{"formula": "AlCrRh4Ga2", "sg": "P4/mmm", "case": "at 3 GPa", "xc": "HSE", "calculated band gap [eV]": 0.00}